At the GGA-PBEsol level, CaPbTe2 (P4/mmm) (remark: without LO-TO splitting) shows a highest Γ-point phonon frequency of 156 cm⁻¹.

At the r²SCAN level, Ni2SnSb (R-3m) (remark: doubtful: it relaxed to a cell whose proportions differ from the given one's by over 8%; without LO-TO splitting) shows a highest Γ-point phonon frequency of 165 cm⁻¹.

At the HISS level, Sc3Ir2Zn (P4/mmm) (remark: without LO-TO splitting) shows a highest Γ-point phonon frequency of 362 cm⁻¹.

According to HSEsol+SOC, AgGa3 (P4/mmm) (remark: without LO-TO splitting) has a highest Γ-point phonon frequency of 168 cm⁻¹.

According to HSE, ordered Cd0.2Zn0.8S0.6Te0.4 (R3m) ((11-20) biaxial strain, ε = -0.75%) (remark: without LO-TO splitting) has a highest Γ-point phonon frequency of 335 cm⁻¹.

According to GGA-PBEsol, ordered Mg0.6Zn0.4S0.2Te0.8 (Cm) (at the lattice parameters of Cd3Zn2STe4) (remark: without LO-TO splitting) has a highest Γ-point phonon frequency of 310 cm⁻¹.

At the GGA-PBEsol level, Hf2Ti2O (P-3m1) (remark: without LO-TO splitting) shows a highest Γ-point phonon frequency of 458 cm⁻¹.

According to GGA-PBEsol, ordered Zn2NBr0.5I0.5 (R-3m) (remark: without LO-TO splitting) has a highest Γ-point phonon frequency of 400 cm⁻¹.

At the MACE-MPA-0 (machine-learned potential) level, PtNi2Al (I-4m2) (remark: without LO-TO splitting) shows a highest Γ-point phonon frequency of 287 cm⁻¹.

At the GFN1-xTB (tight binding) level, ordered In0.2Al0.8As0.8Sb0.2 (I-4m2) (remark: without LO-TO splitting) shows a highest Γ-point phonon frequency of 370 cm⁻¹.

At the GGA-PBEsol level, GaAlPAs (R3m) (-3% uniaxial strain along [0001]) (remark: without LO-TO splitting) shows a highest Γ-point phonon frequency of 444 cm⁻¹.

According to r²SCAN, Hf2CrMn3 (R-3m) (+0.75% uniaxial strain parallel to [1-100]) (remark: doubtful; without LO-TO splitting) has a highest Γ-point phonon frequency of 340 cm⁻¹.

According to HSE06+D3(BJ), Sc2GeSe4 (R-3m) (remark: without LO-TO splitting) has a highest Γ-point phonon frequency of 316 cm⁻¹.

At the DFT-LDA level, KRhSe2 (R-3m) (remark: without LO-TO splitting) shows a highest Γ-point phonon frequency of 247 cm⁻¹.

At the r²SCAN level, BaCaMgTe3 (Cmcm) ((100) biaxial strain, ε = +1.5%) (remark: without LO-TO splitting) shows a highest Γ-point phonon frequency of 278 cm⁻¹.

At the r²SCAN level, AgZnSbO4 (I-4) (remark: without LO-TO splitting) shows a highest Γ-point phonon frequency of 744 cm⁻¹.

According to r²SCAN, Ga2B2As2PSb (P2) (remark: without LO-TO splitting) has a highest Γ-point phonon frequency of 620 cm⁻¹.

At the GGA-PBEsol level, CoB (Pnma) (biaxially strained by +3% in the (010) plane, cell otherwise fixed) (remark: without LO-TO splitting) shows a highest Γ-point phonon frequency of 702 cm⁻¹.

At the GGA-PBEsol level, AgLaO2 (R-3m) (remark: without LO-TO splitting) shows a highest Γ-point phonon frequency of 580 cm⁻¹.

At the GGA-PBEsol level, Nb4ZnC2S (P-6m2) (remark: without LO-TO splitting) shows a highest Γ-point phonon frequency of 661 cm⁻¹.

At the r²SCAN level, In3AlNAs3 (Pmm2) (under an applied pressure of 2 GPa) (remark: without LO-TO splitting) shows a highest Γ-point phonon frequency of 440 cm⁻¹.

At the PET-OMat-S+D3(BJ) (machine-learned potential) level, MgCd2SeSTe (Cm) (remark: without LO-TO splitting) shows a highest Γ-point phonon frequency of 341 cm⁻¹.

At the GGA-PBEsol level, ilmenite-type NaMnCl3 ((11-20) biaxial strain, ε = -3%) (remark: without LO-TO splitting) shows a highest Γ-point phonon frequency of 256 cm⁻¹.

At the MACE-MPA-0 (machine-learned potential) level, LuWO4 (P2/c) (remark: without LO-TO splitting) shows a highest Γ-point phonon frequency of 705 cm⁻¹.

According to r²SCAN, ordered KMg0.5Cd0.5P (P-4m2) (remark: without LO-TO splitting) has a highest Γ-point phonon frequency of 303 cm⁻¹.

According to HSE, W2CuRh (Pmm2) (remark: without LO-TO splitting) has a highest Γ-point phonon frequency of 241 cm⁻¹.

According to PET-OMat-S (machine-learned potential), CdGeAsSb (Cc) ((100) biaxial strain, ε = +1%) (remark: without LO-TO splitting) has a highest Γ-point phonon frequency of 230 cm⁻¹.

According to HSE, ScIn2S4Br (C2/m) (remark: without LO-TO splitting) has a highest Γ-point phonon frequency of 321 cm⁻¹.

At the GGA-PBEsol level, YCuGa2Al4 (P4/mmm) (remark: without LO-TO splitting) shows a highest Γ-point phonon frequency of 354 cm⁻¹.

According to DFT-LDA, Sn7Sb (I-42m) (at the lattice parameters of Sn7Ge) (remark: without LO-TO splitting) has a highest Γ-point phonon frequency of 153 cm⁻¹.

According to r²SCAN, ordered Sc0.25In0.5Al0.25N (Cmmm) (under an applied pressure of 1.5 GPa) (remark: without LO-TO splitting) has a highest Γ-point phonon frequency of 675 cm⁻¹.

According to GGA-PBEsol, SrNiCuGa (R3m) (remark: without LO-TO splitting) has a highest Γ-point phonon frequency of 247 cm⁻¹.